Computed values

Formula	Symmetry	Case	Theory	Remark	Result
Pt(111) precovered with a quarter monolayer of fcc-hollow O in a (2×2) arrangement	-	reaction Pt(MeCp)Me3 → C9H15Pt* + H* (dissociative adsorption), 1.07 nm² surface cell	transition-state theory on rev-vdW-DF2//r2SCAN+rVV10	r2SCAN+rVV10 missed its lab check on barriers; its electronic state is in doubt	log₁₀ of the first-order rate constant for reaction from the adsorbed state, in s⁻¹, at 100 °C 0.1; log₁₀ of the first-order rate constant for reaction from the adsorbed state, in s⁻¹, at 200 °C 2.8; log₁₀ of the first-order rate constant for reaction from the adsorbed state, in s⁻¹, at 300 °C 4.5; log₁₀ of the first-order rate constant for reaction from the adsorbed state, in s⁻¹, at 400 °C 5.7
monoclinic (P21/c) Hf0.5Zr0.5O2 with Sc on 12.5% of the cation sites and Mo on 6.25% of the cation sites	-	stress-free, one quasi-random Hf13Zr13Sc4Mo2O64 cell	DFT (LDA)	not checked against measurements	calculated bandgap energy (counting any defect levels) 1.74 eV
vacancy-compensated La-doped Pca2₁ ZrO₂, La on 6.25% of cation sites and vacancies on 1.56% of O sites	-	-2% biaxial strain relative to the polar phase's (001) plane, lowest-energy orientation for this phase, one Zr₃₀La₂O₆₃ SQS cell	DFT (r2SCAN)	not checked against measurements	energy above the polar Pca2_1 film -21.4 meV per formula unit
wz-AlN:B,Lu with 16.7% B and 16.7% Lu as percentages of all cation sites	-	stress-free, single Al₃₂B₈Lu₈N₄₈ special quasirandom structure, collective polarization reversal through the hexagonal-BN-like intermediate	DFT (LDA)	not checked against measurements	energy barrier for polarization reversal 229.5 meV per formula unit; energy difference between the reversed and initial states at fixed dopant positions -14.6 meV per formula unit; switched charge density along c divided by two (Ps) 124.7 μC/cm²
ordered Hf₀.₅Zr₀.₅O₂	Pc	Hᵢ-W_Hf, total spin moment of 1 μB in the 0 charge state and 2 μB in the -1 charge state, with a metastable structure in the 0 charge state	DD-r2SCAN	the host also self-traps holes; such values missed their lab check	PL band width W(0 K) for hole capture by the -1 state 0.54 eV
amorphous InGaZnO_x (In/Ga/Zn molar ratio 3/1/1)	-	In atom (bonded to 6 O at 2.15 to 2.28 Å), quenched, defect-free, sample ID 6	r2SCAN with semicore states	such values missed their lab check, which had only other elements; a learned potential made the glass	¹¹⁵In quadrupolar coupling constant C_Q -114 MHz
surface reaction RuO₄_ads → RuO₃_ads + O_ads on Ru(101̄5) with 8.9 × 10¹⁴ cm⁻² of preadsorbed NH	-	surface cell area 1.35 nm²	optB88-vdW//rev-vdW-DF2	the same calculation in rev-vdW-DF2 missed its lab check on clean surfaces' barriers; the layer rearranges into a higher form than its reference, and a lower one may exist; no saddle, as the path falls straight to the products; further bonds break past the saddle	energy of the highest point on the proposed path relative to the adsorbed reactant 0.33 eV; E_max of the proposed path vs. gas-phase reactant -4.14 eV
cubic diamond (carbon)	-	Sn_C-O_C, charge +1, spin 1/2, about Cs symmetry, nucleus: C with 3 C at 1.49 to 1.51 Å, with the most spin	r2SCAN on HSE06 geometries	-	site spin magnetisation (Voronoi-cell integration) 0.630 electrons
dimerized Si₀.₅Ge₀.₅(100) (2×1) with one Cl adsorbed on every dimer atom	-	one impact of a neutral 5 eV H atom, straight down the normal, aimed 0.53 Å off the Cl atom sitting 2.0 Å above the top and 1.22 Å off the Ge atom at the top, slab at 0 K	r2SCAN molecular dynamics	one trajectory, not a mean	kinetic energy of the atoms remaining in or on the target in the last MD frame (87 fs) 0.05 eV; potential energy change at the end of the simulation (87 fs) 0.09 eV; E_diss (damping into the surrounding solid, end of the 87 fs run) 0.00 eV
zinc-blende aluminum arsenide	-	Hᵢ-Hᵢ, charge 0, nearly D2d symmetry, atom: the other of the defect's two H, with 1 H as neighbours	DFT (r2SCAN)	-	Einstein frequency along the stiffest axis (all other atoms fixed) 2819 cm⁻¹; ν̃_E (intermediate-stiffness axis, all other atoms fixed) 658 cm⁻¹; single-atom vibrational frequency in the softest direction with all other atoms frozen 314 cm⁻¹
ordered GeSe₀.₂₅S₀.₇₅	P1̄	Te_Se, atomically ordered alloy, each species in equilibrium with its pure elemental phase	hybrid DFT (HSE06)	not checked against measurements	defect formation energy E^f for a mid-gap Fermi level 0.62 eV; equilibrium charge state for a mid-gap Fermi level 0.00 e; defect formation energy of the 0 charge state for EF at the valence band edge 0.62 eV
Co at the Σ9 (114)[1-10] symmetric tilt grain boundary in fcc Rh	-	0.82 solute atoms per nm²	DFT-PBEsol	the same calculation in r2SCAN missed its lab check	E_seg at the most stable site (reference: most stable site in bulk Rh, negative = bound) -0.18 eV
zirconium monocarbide (ZrC)	Fm3̄m	vacancy-assisted iridium migration, C-site substitutional–vacancy pair, vacancy also on the C site	RPBE on r2SCAN geometries	not checked against measurements	solute–vacancy binding energy (positive = attractive) 0.38 eV
Al₂O₃/GaN(0001) stack	-	added O atom (bonded to 3 Ga at 1.91 Å; 1.2 Å into the GaN from the interface at the N face (000-1) of GaN) at an N dangling bond (backed by three Ga) with O in place of the N (charge 0; 1.2 Å into the GaN from the interface at the N face (000-1) of GaN) in a stack	hybrid DFT (HSE06)	one small model of the interface; the glass has partly ordered	IAO atomic charge of oxygen in the electronic ground state -0.74 e
4H-SiC	P63mc	Ca on Si's site, 4H polytype, charge 0, spin 1, on the quasi-cubic site of Si, about Cs symmetry, nucleus: Si with 4 C at 1.87 to 1.89 Å, 4.49 Å from the atom with the most spin, mean of 2 alike	hybrid DFT (HSE06)	the isotropic part lacks core polarization	Fermi-contact hyperfine coupling a for silicon-29 -4.55 MHz; anisotropic HF interaction constant b for ²⁹Si (defined by A∥ = a + 2b) -1.05 MHz
CH₃CCHCCH₂* dissociation into CH₃CCHCCH* + H* on ScSi(010) (Sc/Si termination, c < a < b setting)	-	-	rev-vdW-DF2	this method missed its lab check	activation barrier relative to the adsorbed reactant 0.94 eV
non-crystalline SiO₂ layer over a non-crystalline InGaZnO₄ underlayer	-	Zn atom (bonded to 4 O at 1.92 to 2.07 Å; 2.4 Å from the defect's centre; 6.1 Å into the amorphous InGaZnO4 from the other interface) at an O vacancy with added H (charge +3; 6.3 Å into the amorphous InGaZnO4 from the interface) in a stack	r2SCAN ΔSCF on HSE06 geometries	atoms' shifts narrowly missed their lab check; one small model of the interface; includes a wider rearrangement of the stack; an unsure alignment; atoms move off their sites; the passivant doesn't stay bonded at the defect	change in the same atom's Zn 2p binding energy on introducing the defect 1.07 eV
(101) surface of α-cristobalite SiO₂ with 4.9 Q³ silanols/nm²	-	band of the bend of OH bonded to Si (one mode per cell) at the reacting site after the step O-SiMe3* + GaMe3 → O-GaMe2* + SiMe4 (earlier: SiMe3(NMe2) binds at O-H and loses NMe2 as HNMe2), cell area 1.6 nm²	r2SCAN+rVV10	not checked against measurements; the product may have lower forms	integrated IR absorption intensity per cell, polarised along the surface normal 4.1 km/mol
acid-mediated hydrolysis of the silicon–bromine bond by aqueous H₃O⁺ on a halogen-etched silicon surface modeled as a Si(SiH₃)₃–Br cluster	-	1 M etchant, 4 more waters treated explicitly, associative channel	r2SCAN-D4/SMD//B3LYP-D4	this method missed its lab check; no saddle was found, so a constrained structure stands in for it; probably too high, as the hydronium must stay beside the bond	G_rel of the 1st TS (forming Si–O bond, 25 °C, zero at separated reactants) 53.4 kJ/mol
slab model of the antipolar orthorhombic Pbca ZrO₂ (001) surface (free-standing, 6 cation layers)	-	indexed to 10.1 Å × 5.3 Å × 5.1 Å, uncovered surfaces, 1 Ti for Zr per 53 Å² of cell area, dopants in the subsurface cation layer	r2SCAN+rVV10	not checked against measurements; includes a lasting rearrangement of the host; the k-mesh can miss a band edge	ionisation energy at the face closer to the dopants 7.34 eV; ionization energy at the surface far from the dopants 6.63 eV; electron affinity of the surface near the dopants 4.22 eV; surface electron affinity on the side of the slab furthest from the dopant atoms 3.51 eV; calculated bandgap energy (counting any surface states) 3.12 eV
amorphous MgAl2O4	-	one triplet O2 molecule, at one cell's bottleneck, in a ring of 5 Al and 5 O atoms, centred 1.21 Å from the nearest atom of the undisturbed glass, closest contact O to Al 2.15 Å	rev-vdW-DF2 on r2SCAN+rVV10 geometries	not checked against measurements; a learned potential made the glass; bonds of the glass change; the search can miss sites where the gas takes an electron or reacts; for the intact gas, which may also react with the glass; the gas is partly an ion, which semilocal DFT favours; a lower path may be missing	permeation barrier (highest point on the lowest-barrier path through the glass, relative to the free gas) 3.26 eV; Ea for diffusion (highest transition state on the easiest route through the glass vs. the most stable site) 2.89 eV
tungsten-doped, titanium-deficient rutile TiO₂ (2 W_Ti and 1 Ti vacancy per 16-formula-unit supercell)	-	lowest arrangement found, stress-free, space group Fmmm	DD-PBE0 on r2SCAN+rVV10 geometries	not checked against measurements	calculated bandgap energy 3.16 eV
amorphous Si₂N₂O terminated by 1.7 NH₂, 3.4 OH and 3.4 NH per nm²	-	recoil ejection of H from the surface, H coordinated to 1 O of the surface, topmost atom 1.06 Å higher, H kicked straight out along the normal, lateral cell area 1.18 nm², 0 K	HSE06 on r2SCAN geometries	not checked against measurements; a learned potential made the glass	ΔE for removal of neutral H to infinity (all atoms frozen) 5.46 eV
intermediate of the gas-phase ligand exchange Ti(N(CH3)2)4 + SiH2I2 → Ti(N(CH3)2)3I + SiH2IN(CH3)2	-	total spin 0, having both the existing and the new bonds	ωB97X-D3(BJ)	-	ΔS(298 K, 1 bar) relative to separated reactants -215.0 J/(mol K); net Hirshfeld charge on the first reactant moiety 0.20 e
B1 magnesia	-	Tc_Mg, charge +3, spin 1, about D4h symmetry, nucleus: O with 6 Mg at 2.04 to 2.14 Å, 4.67 Å from the atom with the most spin, mean of 8 alike	PBEsol on HSE06 geometries	-	isotropic ¹⁷O hyperfine constant A_iso -0.22 MHz; anisotropic ¹⁷O hyperfine coupling constant b (A∥ = a + 2b) -0.23 MHz; eQV_zz/h at the ¹⁷O nucleus -0.29 MHz; site spin magnetisation (Voronoi-cell integration) 0.002 electrons
amorphous-phase Hf₂Si₂O₅N₂	-	reaction Si-N + H2 → Si-H + H-N of one molecule with one Si-N bond, N bound to 3 Si is displaced from Si with 2 O and 2 N ligands, at a single representative 1.69 Å bond forming Si–N–Si angles of 120° and 151°	r2SCAN on r2SCAN+rVV10 geometries	the same calculation in r2SCAN+rVV10 missed its lab check on reaction energies; a learned potential made the glass; other bonds change too; the search is unsure in glasses with a metal; the attacked bond doesn't fully break	reaction energy ΔE referenced to the isolated molecule and the bare glass, negative if favorable 1.60 eV
α-AlF₃(011̄2) decorated with a single added AlF₃ unit	-	ligand transfer F* + CCl4 → Cl* + CFCl3, which hands Cl to the added Al atom (originally bonded to 5 F), 1.92 nm² surface cell	transition-state theory on r2SCAN+rVV10	this method missed its lab check on barriers; a higher saddle may lie on the way; the barrier may be largely the molecule's release from another site; the products lie above the transition state	log10 of the reaction rate per free site (s⁻¹) from the gas at 1 Torr and 150 °C -5.6; log10 of the reaction rate per free site (s⁻¹) from the gas at 1 Torr and 250 °C -4.1; log10 of the reaction rate per free site (s⁻¹) from the gas at 1 Torr and 350 °C -3.0; log10 of the first-order rate constant in s⁻¹ for reaction of the adsorbed reactant at 150 °C -2.2; log10 of the first-order rate constant in s⁻¹ for reaction of the adsorbed reactant at 250 °C 0.8; log10 of the first-order rate constant in s⁻¹ for reaction of the adsorbed reactant at 350 °C 2.8
Si₃N₄ (amorphous, surface NH₂: 4.3 nm⁻², surface NH: 4.3 nm⁻²)	-	etch step (*N)SiF3 + H2O(g) → *NH + SiF3(OH)(g) (H2O breaking the last Si-N back bond; once the site has reacted with 2 HF), Si center with bond distances of 1.57, 1.58 and 1.59 Å to F and 1.68 Å to N before reaction, 1.68 Å bond cleaved, 1.16 nm² simulation cell	r2SCAN+rVV10	not checked against measurements; one patch of a glass that a learned potential made; one site of one small amorphous model; the reference surface relaxed to a lower form; the surface is metastable, as it has a lower form	adsorption energy E_ads before reaction (negative = exothermic) -0.66 eV
the gas-phase dissociative electron attachment e⁻ + La(NMe2)3 → La(NMe2)2⁻ + NMe2	-	-	r2SCAN-D4//ωB97X-D3(BJ)	not checked against measurements	thermochemical onset at 0 K 2.71 eV
gaseous BeI	-	name: beryllium monoiodide	binary-encounter-Bethe (BEB) theory on G0W0 levels//ωB97X-D3(BJ)	not checked against measurements	electron impact energy at maximum σ_ion 50 eV
elementary step cyclo[CH₂CH₂CHCHCH]* → c-C5H6* + H* on the silicon-terminated Mo₅Si₃(110) surface	-	-	r2SCAN+rVV10//rev-vdW-DF2	the same calculation in rev-vdW-DF2 missed its lab check	activation barrier relative to the adsorbed reactant 0.50 eV
the gas-phase dissociation SnMe3(NiPr2)⁺ → SnMe2(NiPr2)⁺ + CH3	-	-	ωB97M-V//ωB97X-D3(BJ)	not checked against measurements	dissociation energy at 0 K 1.90 eV